Computed values

According to SCAN+rVV10, Ni2InBiO6 (R3) (remark: doubtful: the cells may be in different spin or electronic states, so their differences needn't come from the stated change) has a mean density of states in a window of roughly ±0.4 eV centred on EF of 0.383 states/eV per atom.
At the PBEsol level, Au4Ag5InSn2 (P3m1) shows a mean density of states in a window of roughly ±0.4 eV centred on EF of 0.297 states/eV per atom.
According to r2SCAN, Ru substituting for Y in Y2BiO2 (I4/mmm) (1 in 10) has a mean density of states in a window of roughly ±0.4 eV centred on EF of 0.215 states/eV per atom, a degree of spin polarisation around EF of -31.61 % and a M_tot per cell of 2.33 Bohr magnetons.
At the MS-PBEl level, Fe8V4Y (I4/mmm) (remark: doubtful) shows a mean density of states in a window of roughly ±0.4 eV centred on EF of 0.861 states/eV per atom, a degree of spin polarisation around EF of -0.28 % and a largest single-site spin moment (m_max) of 1.860 Bohr magnetons.